Computed values

1. BaSr2TiO5 [Immm], (100) surface, ending in BaSr2TiO5 over BaSr2TiO5, from the bulk band edges: HSE06 IP 4.6 eV
2. Sr2FeTaO6 [P21/c], (001) slab, Sr2O2 termination above 2 O, from the bulk band edges: r2SCAN+U IP 4.0 eV
3. Ba2FeTaO6 [Fm-3m], (110) slab, a half layer of O termination above Ba2FeTaO2, from the bulk band edges: r2SCAN+U IP 6.4 eV
4. SrSn2Se3 [Immm], (001) slab, SnSe termination above SrSe, from the bulk band edges: HSE06 IP 5.3 eV
5. (NH4)2VOF4 [Pna21], (100) slab, a half layer of H termination above NH2 (out of NH2V), O, 2 F (out of HF2), H (out of HF2), V (out of NH2V), H, H, a half layer of H and H, from the bulk band edges: r2SCAN+U+rVV10 IP 5.2 eV
6. Y2CuO4 [Cmce], (100) slab, a half layer of CuO2 termination above Y, from the bulk band edges: r²SCAN IP 6.1 eV
7. Sr3NiNb2O9 [P-3m1], (01-12) slab, a half layer of O termination above SrNbO, from the bulk band edges: r2SCAN+U IP 5.5 eV
8. AgBiW2O8 [I-4], (112) slab, O termination above O, from the bulk band edges: r²SCAN IP 7.0 eV
9. BaCa(O2)2 [P-1], (001) surface, ending in half a plane of O over CaO2, from the bulk band edges: HSE06 IP 5.3 eV
10. Sr2NbN3 [C2/c], (001) slab, N termination above Sr, from the bulk band edges: HSE06 IP 4.8 eV
11. Tl6SCl4 [P4/mnc], (101) slab, Cl termination above Tl, from the bulk band edges: HSE06 IP 5.0 eV
12. Ba3Sn2O7 [I4/mmm], (112) surface, ending in Ba (out of BaO) over O (out of BaO) and 2 O, from the bulk band edges: r²SCAN IP 4.4 eV
13. ZnNiO2 [R-3m], (10-11) surface, ending in half a plane of Zn over O, from the bulk band edges: r2SCAN+U IP 4.8 eV
14. Sr2Cu2ZnO2S2 [I4/mmm], (101) slab, a half layer of ZnO termination above S, from the bulk band edges: r²SCAN IP 4.1 eV
15. Ga2SiTe [I-42d], (101) slab, a half layer of Ga termination above Te, from the bulk band edges: r2SCAN+rVV10 IP 4.8 eV
16. CaZrSiO5 [C2/c], (110) slab, O termination above CaSiO, O and O, from the bulk band edges: HSE06 IP 7.9 eV
17. Tl2HfSe3 [P21/m], (10-1) slab, Tl termination above Se, from the bulk band edges: r2SCAN+rVV10 IP 4.5 eV
18. KPdPS4 [P42/mnm], (112) slab, S termination above a half layer of P and 2 S, from the bulk band edges: r2SCAN+rVV10 IP 5.7 eV
19. stannite Ag2ZnSnS4, (101) slab, Ag termination above S, from the bulk band edges: HSE06 IP 6.5 eV
20. Sr3(BO3)P [P63/mmc], (10-11) slab, a half layer of P termination above Sr, from the bulk band edges: HSE06 IP 3.3 eV
21. ordered Cd0.75Zn0.25Te [I-42m], (110) slab, CdZnTe2 termination above Te, from the bulk band edges: HSE06 IP 5.7 eV
22. K4Ru2OCl10 [I4/mmm], (103) slab, a half layer of KO termination above 2 Cl, from the bulk band edges: HSE06 IP 6.6 eV
23. SbN2F5 [Immm], (001) slab, 2 F termination above SbN2F, from the bulk band edges: HSE06 IP 11.8 eV
24. Li2CuW2O8 [P-1], (12-2) slab, O (out of LiO4) termination above LiO4, CuW2, LiO3 (out of LiO4) and LiO4, from the bulk band edges: r²SCAN IP 7.8 eV